At the r²SCAN+rVV10 level, PtSb₂S₄ [No. 12] shows an E_form of -0.3 eV atom⁻¹.

According to r²SCAN+U, Eu2MoO4 [Pbca] has an E_form of -2.9 eV atom⁻¹.